Task: estimate the result of a mean-field microkinetic model on optB88-vdW//rev-vdW-DF2 (worse than guessing on published processes) for thermal ALD of Rh from Rh(MeCp)(1,3-chd) and O<sub>3</sub> (precursor first) on Rh(111) (doses: 10 Pa for 2 s then 100 Pa for 10 s, with 5 s purges, chd: 1,3-cyclohexadiene) (remark: this model missed its lab check; the model has no sink for the precursor's carbon, so any that stays limits growth; no growth of Rh, with solid RhO2 favoured; that may be false, as this functional puts deposition too far uphill).
Answer: net Rh GPC at 100 °C 0.00 atoms/nm²